{"compound": "reaction Ni(dmap)2* → Ni(CH3N(CH3)CHCH(CH3)O)(dmap)* + H* on Ni/Si-terminated NiSi(111) precovered with 5.2 Cl per nm²", "system": "1.54 nm² cell, dmap: 1-dimethylamino-2-propoxide", "method": "r²SCAN+rVV10//rev-vdW-DF2", "remark": "the same calculation in rev-vdW-DF2 missed its lab check on clean surfaces' barriers; the layer rearranges into a higher form than its reference, and a lower one may exist; the search may have missed a lower arrangement of the layer", "activation barrier from the adsorbed reactant [eV]": 1.26, "energy of the transition state relative to the gas-phase reactant [eV]": -1.66}
{"compound": "reaction H2O* → OH* + H* on Si-terminated IrSi(011) (axes b < a < c) precovered with 5.1 OH per nm²", "system": "periodic surface cell of 1.57 square nanometres", "method": "r²SCAN+rVV10//rev-vdW-DF2", "remark": "the same calculation in rev-vdW-DF2 missed its lab check on clean surfaces' barriers", "activation barrier from the adsorbed reactant [eV]": 1.04, "energy of the transition state relative to the gas-phase reactant [eV]": 0.25}
{"compound": "Hf(NH3)Br2* dissociation to Hf(NH3)Br* + Br* on the HfN(100) surface exposing both Hf and N", "method": "r²SCAN+rVV10//rev-vdW-DF2", "remark": "the same calculation in rev-vdW-DF2 missed its lab check", "activation barrier from the adsorbed reactant [eV]": 0.71}
{"compound": "surface reaction NH3_ads → NH2_ads + H_ads on Mo(321) with 10.8 × 10¹⁴ cm⁻² of preadsorbed F", "system": "periodic surface cell of 1.11 square nanometres", "method": "r²SCAN+rVV10//rev-vdW-DF2", "remark": "the same calculation in rev-vdW-DF2 missed its lab check on clean surfaces' barriers", "activation barrier from the adsorbed reactant [eV]": 1.01, "reverse activation barrier from the separately adsorbed products [eV]": 1.31, "energy of the transition state less that on the clean surface, both relative to the gas [eV]": 0.81}
{"compound": "dissociation of adsorbed SiCl3F into adsorbed SiCl3 and F on Si/Ti-terminated C54 TiSi2(131) (a < b < c setting)", "method": "rev-vdW-DF2", "remark": "this method missed its lab check; the path may rise further; only an estimate, as no saddle converged; further bonds break past the saddle", "activation barrier from the adsorbed reactant [eV]": 0.12, "energy of the transition state relative to the gas-phase reactant [eV]": -0.64}
{"compound": "splitting of CHC(O)CCHCHC* into co-products CCHCHCCO* and CH* on the (111) face of platinum", "method": "rev-vdW-DF2", "remark": "this method missed its lab check", "activation barrier from the adsorbed reactant [eV]": 0.90}
{"compound": "the reaction HCOOH* → HCOO* + H* on Ru(0001) precovered with 1.3 chd per nm²", "system": "1.59 nm² cell, chd: 1,3-cyclohexadiene", "method": "optB88-vdW//rev-vdW-DF2", "remark": "the same calculation in rev-vdW-DF2 missed its lab check on clean surfaces' barriers; the search may have missed a lower arrangement of the layer", "activation barrier from the adsorbed reactant [eV]": 0.18, "reverse activation barrier from the separately adsorbed products [eV]": 1.32}
{"compound": "reaction AlH2(Me-amd)* → AlH2* + Me-amd* on Al/Cu-terminated θ-CuAl2(101)", "system": "Me-amd: N,N'-dimethylacetamidinate", "method": "optB88-vdW//rev-vdW-DF2", "remark": "the same calculation in rev-vdW-DF2 missed its lab check", "activation barrier from the adsorbed reactant [eV]": 0.37, "energy of the transition state relative to the gas-phase reactant [eV]": -1.25}
{"compound": "reaction SiH2Cl2* → SiHCl2* + H* on Si-terminated CoSi2(111) precovered with 2.7 Me-amd per nm²", "system": "1.49 nm² cell, Me-amd: N,N'-dimethylacetamidinate", "method": "r²SCAN+rVV10//rev-vdW-DF2", "remark": "the same calculation in rev-vdW-DF2 missed its lab check on clean surfaces' barriers; the layer has a lower arrangement that the search missed", "activation barrier from the adsorbed reactant [eV]": 0.20}
{"compound": "decomposition of adsorbed Si3H8 to adsorbed SiH3SiHSiH3 and adsorbed H on silicon-terminated TaSi2(10-12) with 11.8 preadsorbed silicon atoms per square nanometer", "system": "periodic surface cell of 1.53 square nanometres", "method": "RPBE//rev-vdW-DF2", "remark": "the reactant is unbound in this method, so this means little", "activation barrier from the adsorbed reactant [eV]": 0.56}
{"compound": "RhCl(CO)2* → Rh(CO)2* + Cl* on Al/Rh-terminated RhAl(110) with 3.0 preadsorbed CH3CH(CH2)CH3 per nm²", "system": "periodic surface cell of 1.01 square nanometres", "method": "rev-vdW-DF2", "remark": "this method missed its lab check on clean surfaces' barriers", "activation barrier from the adsorbed reactant [eV]": 0.11, "energy of the transition state relative to the gas-phase reactant [eV]": -3.06}
{"compound": "splitting of Ir(CH2CHCH2)2(CH2CHCH)* into co-products Ir(CH2CHCH2)2* and CH2CHCH* on the (100) face of iridium", "method": "optB88-vdW//rev-vdW-DF2", "remark": "the same calculation in rev-vdW-DF2 missed its lab check", "activation barrier from the adsorbed reactant [eV]": 0.31}